Simulation summary

Be5Cu4Li6S20SiSn4 (space group I-4, no. 82) by r2SCANh => volume 18.6 Å³ per atom
Pd6Sn9Zr5 (space group P2221, no. 17) by r2SCAN => volume 22.0 Å³ per atom